Task: estimate the DFT-HSE06 result for substitutional Bi on the W site (Bi_W) in WC-type WN (substituted fraction x = 1/18).
Answer: substitution energy E_sub 3.12 eV